Calculated properties

Crystal; Space group; System; Theory; Remark; Result
hexagonal Pt-Ni compound PtNi5; P-6m2, hexagonal; +1.5% (0001) biaxial strain; DFT (PBEsol); -; lowest optical-branch frequency at the BZ center (negative for an imaginary mode) 56.70 1/cm
Ba2Al2O5; I-42m; -; PBEsol+D3(BJ); -; "average high-frequency dielectric constant 3.859; n∞ (orientational average) 1.964; Δn (ne − no) -0.005"
monoclinic Ca2LaTaO6 (calcium lanthanum tantalum oxide); C2/m, monoclinic; [100]–[010] shear strain: +1.12%; MACE-MPA-0 (machine-learned potential); -; "strain energy 0.112 meV atom⁻¹; shear stress τ 0.220 GPa"
cubic ordered Ga0.75Al0.25N; P-43m, cubic; ε_[001] = +1.6%, uniaxial; DFT (PBEsol); -; "strain energy 1.426 meV atom⁻¹; uniaxial tensile stress (negative in compression) 2.814 GPa"
tetragonal Nb-Cr compound Nb5Cr; P4/mmm, tetragonal; -; PET-OMat-S (machine-learned potential); without LO-TO splitting; highest optical phonon frequency at Γ 250 1/cm
tetragonal Mg-Sc-Ru compound Mg3Sc4Ru; P4/mmm, tetragonal; -; vdW-DF-cx; -; density of states within about 0.2 eV of the Fermi energy 0.799 states/eV per atom
SrMgZn2Al2; P-3m1; -; WC; -; calculated E_gap 0.0 eV
orthorhombic Sr-Au-Zn compound SrAu2Zn2; Fmmm, orthorhombic; -; BEEF-vdW; -; atomic volume 23 Å³ per atom
trigonal ordered Ba0.5Ca0.5AuAg; P-3m1, trigonal; -; r²SCAN+D3(BJ); -; calculated E_gap 0.0 eV
La3YO6; P3m1; -; DFT (r2SCAN); -; atomic volume 16 Å³ per atom
orthorhombic Sc-Ni-Cu compound Sc3NiCu2; Cmmm, orthorhombic; +1.5% (001) biaxial strain; DFT (PBEsol); without LO-TO splitting; highest optical phonon frequency at Γ 232 1/cm
monoclinic sodium hydrogen selenide; P2_1/m, monoclinic; -; DFT-LDA; -; calculated direct gap Eg,dir 2.336 eV
orthorhombic Ti-Pt-Au compound Ti2PtAu; Cmmm, orthorhombic; -; MACE-MPA-0 (machine-learned potential); -; "G_VRH 48.65 GPa; modulus of elasticity (Hill average) 133.1 GPa; VRH Poisson's ratio 0.368; longitudinal wave speed cL in a polycrystal 4.320 km s⁻¹; polycrystalline shear wave velocity 1.973 km s⁻¹; elastic-constant Debye temperature TD 261.7 K"
ZnSbO2I; P21/m; -; mTASK; doubtful; electron effective mass 1.02 m₀
orthorhombic Ca-Sc-Zn compound CaScZn4; Pmmm, orthorhombic; +2% (001) biaxial strain; hybrid DFT (HSE06); -; lowest optical-branch frequency at the BZ center (negative for an imaginary mode) 79.45 1/cm
monoclinic ordered Si2.5Ge0.5C2; Cm, monoclinic; -; DFT-LDA; -; atomic volume 12 Å³ per atom
orthorhombic Ti-Pb compound Ti5Pb; Cmmm, orthorhombic; -; DFT (PBEsol); -; atomic volume 18 Å³ per atom
rhombohedral Ru-Al-Cu compound Ru2AlCu; R-3m, rhombohedral; -; DFT (PBEsol); -; "c13 140.5 GPa; c33 395.4 GPa; c44 76.67 GPa; VRH Poisson's ratio 0.347; longitudinal wave speed cL in a polycrystal 5.936 km s⁻¹; polycrystalline shear wave velocity 2.872 km s⁻¹"
tetragonal Ba4CdTe5 (barium cadmium telluride); I4/mmm, tetragonal; -; rSCAN; doubtful: it includes the strain energy of another functional's geometry; formation energy from the elements -1.7 eV atom⁻¹
rhombohedral VMnF6 (vanadium manganese fluoride); R-3, rhombohedral; -; optB88-vdW+U+SOC; not the ground state; "density of states within about 0.2 eV of the Fermi energy 0.662 states/eV per atom; maximum atom-resolved spin moment 4.651 Bohr magnetons; maximum absolute m_orb over all atomic sites 0.005 Bohr magnetons"
Ni4ZnCuAl2; Cmmm; -; hybrid DFT (HSE06); without LO-TO splitting; highest optical phonon frequency at Γ 344 1/cm
tetragonal Ag-Zn compound Ag2Zn; I4/mmm, tetragonal; -1.2% (100) biaxial strain; DFT (PBEsol); -; atomic volume 16 Å³ per atom
tetragonal Cu-Zn compound Cu3Zn; I4/mmm, tetragonal; -; r²SCAN+SOC; -; "density of states within about 0.2 eV of the Fermi energy 0.276 states/eV per atom; mean Fermi velocity ⟨vF⟩ 11.85 10⁵ m/s"
monoclinic Mg3Te2S; Cc, monoclinic; 1 GPa; DFT (r2SCAN); -; calculated E_gap 3.0 eV